Computed values

AgB2O4 (I-42d) by r²SCAN and HSE06 (remark: signs depend on the cell's orientation) → piezoelectric tensor component e14 0.13 C/m², piezoelectric tensor component e36 0.16 C/m²
GaZrSbO6 (P42nm) by r2SCAN (remark: signs depend on the cell's orientation) → piezoelectric tensor component e15 -0.41 C/m², piezoelectric tensor component e31 -0.28 C/m², piezoelectric tensor component e33 0.15 C/m²
Ca3LaAs3 (P213) by r²SCAN+rVV10 and r²SCAN (remark: signs depend on the cell's orientation) → piezoelectric tensor component e14 0.25 C/m²
RbCa(CO3)F (P-62m, hexagonal) by r2SCAN (remark: signs depend on the cell's orientation) → piezoelectric tensor component e11 -0.07 C/m²
In4SiS4 (Cc, monoclinic) by r²SCAN+rVV10 and r²SCAN (remark: signs depend on the cell's orientation) → piezoelectric tensor component e11 -0.36 C/m², piezoelectric tensor component e12 0.04 C/m², piezoelectric tensor component e13 0.05 C/m², piezoelectric tensor component e15 -0.40 C/m², piezoelectric tensor component e24 -0.25 C/m², piezoelectric tensor component e26 -0.06 C/m²
LiFeSe4O10 (Pnc2) by r²SCAN+U and HSE06 (remark: signs depend on the cell's orientation) → piezoelectric tensor component e15 0.01 C/m², piezoelectric tensor component e24 -0.01 C/m², piezoelectric tensor component e31 0.18 C/m², piezoelectric tensor component e32 0.14 C/m², piezoelectric tensor component e33 0.07 C/m²
Ba2Se3S (P1, triclinic) by r²SCAN+rVV10 and r²SCAN (remark: signs depend on the cell's orientation) → piezoelectric tensor component e31 -0.03 C/m², piezoelectric tensor component e32 0.08 C/m², piezoelectric tensor component e33 0.01 C/m², piezoelectric tensor component e34 0.02 C/m², piezoelectric tensor component e35 -0.01 C/m², piezoelectric tensor component e36 0.01 C/m²
GaAl2Sb3 (Cc) by r²SCAN+rVV10 and r²SCAN (remark: signs depend on the cell's orientation) → piezoelectric tensor component e11 0.10 C/m², piezoelectric tensor component e12 -0.10 C/m², piezoelectric tensor component e13 0.00 C/m², piezoelectric tensor component e15 0.07 C/m², piezoelectric tensor component e24 0.07 C/m², piezoelectric tensor component e26 -0.10 C/m²